r2SCAN+D3(BJ) run on Y₃CuO (yttrium copper oxide) [P4/mbm] finished: DOS near E_F (about ±0.2 eV) = 0.700 states/eV per atom
PET-OMat-S (machine-learned potential) run on Sc3UCo6Ge2 [P3m1], +2% biaxial strain in the (0001) plane finished: elastic strain energy = 8.267 meV/atom, mean in-plane stress (negative in compression) = 4.529 GPa